Simulation summary

Within DFT-r2SCAN, MgRuGa (space group Cmcm, no. 63) is found to have a formation enthalpy of -0.27 eV/atom.

RbCuGa$_2$Br$_8$ (space group P-3, no. 147) was studied in r2SCAN+rVV10 shifted to the HSE06 gap, where its E$_{onset}$ (direct absorption, α = 1/μm) equals 3.61 eV, its calculated optical absorption onset relative to E$_g$ equals 0.49 eV, its E$_{onset}$ (direct absorption, α = 10/μm) equals 3.91 eV, its α$_{direct}$ at λ = 589 nm equals 0.00 per μm and its maximum theoretical PV efficiency for a 0.5-micrometer-thick absorber (direct absorption only) equals 1.2 %.